{"compound": "LiAgCl2", "space_group": "P4/mmm", "method": "PBE", "me* [m_0]": 0.30}
{"compound": "hexagonal zinc telluride(10-10)", "space_group": "P6_3mc", "system": "7.5 Å thick", "method": "RPBE+D3", "ionization potential [eV]": 5.2, "lab value": "ZnTe (cubic): ionisation energy = 5.76 eV (298 K, photoelectric threshold)"}